Computed values

PBE+D3(BJ) gives an ultrathin sheet of Al2SeS (R3m) (N = 3 layers) a mean nearest-neighbor separation of 2.382 Å, a thickness excluding van der Waals radii of 20.79 Å and an average spacing between neighboring layers of 7.987 Å.